Task: estimate the DFT-PBEsol result for Ga substituting for Al at the Σ7 (321)[-111] symmetric tilt grain boundary in fcc Al (one Ga atom per 0.30 nm² of boundary, pulled along its normal at 0 K with the lateral lattice held, 52-site bicrystal 4.9 Å across at its narrowest with boundaries 14 Å apart, strain counted from the clean bicrystal's length, tension positive) (remark: a rearranged structure's, as it has already given way in part).
Answer: stress along the loading direction at 15% strain 7.9 GPa, stress along the loading direction at 18% strain 8.6 GPa, stress along the loading direction at 21% strain 9.1 GPa, stress along the loading direction at 21.75% strain 9.2 GPa, stress along the loading direction at 24% strain 7.6 GPa and stress along the loading direction at 27% strain 7.9 GPa

Q: What does RPBE give for interstitial B at the Σ5 (310)[001] symmetric tilt grain boundary in CsCl-type NiAl (one B atom per 0.52 nm² of boundary, pulled along its normal at 0 K with the lateral lattice held, 112-site bicrystal 5.7 Å across at its narrowest with boundaries 13 Å apart, strain counted from the clean bicrystal's length, tension positive) (remark: not fully relaxed)?
A: The stress along the loading direction at 18.75% strain is 13.4 GPa, the stress along the loading direction at 19.5% strain is 13.5 GPa and the stress along the loading direction at 21% strain is 13.5 GPa.

Q: What does DFT-r2SCAN give for interstitial C at the Σ5 (310)[001] symmetric tilt grain boundary in bcc Mo (one C atom per 0.31 nm² of boundary, pulled along its normal at 0 K with the lateral lattice held, 52-site bicrystal 5.2 Å across at its narrowest with boundaries 13 Å apart, strain counted from the clean bicrystal's length, tension positive) (remark: not fully relaxed)?
A: The stress along the loading direction at 15% strain is 22.9 GPa.

Q: What does DFT-PBEsol give for Ag substituting for Cu at the Σ5 (310)[001] symmetric tilt grain boundary in fcc Cu (one Ag atom per 0.20 nm² of boundary, pulled along its normal at 0 K with the lateral lattice held, 40-site bicrystal 3.6 Å across at its narrowest with boundaries 12 Å apart, strain counted from the clean bicrystal's length, tension positive) (remark: not fully relaxed)?
A: The stress along the loading direction at 19.5% strain is 12.5 GPa and the stress along the loading direction at 21% strain is 10.5 GPa.

Task: estimate the DFT-r2SCAN result for the Σ7 (321)[-111] symmetric tilt grain boundary in bcc W (pulled along its normal at 0 K with the lateral lattice held, 60-site bicrystal 5.5 Å across at its narrowest with boundaries 13 Å apart, 450 eV cutoff, strain counted from the clean bicrystal's length, tension positive) (remark: not fully relaxed).
Answer: stress along the loading direction at 15% strain 18.1 GPa and stress along the loading direction at 18% strain 19.0 GPa